At the MACE-MPA-0 (machine-learned potential) level, Sc4Fe2O (I4/mmm, #139) shows a volume of 17.9 Å³ per atom.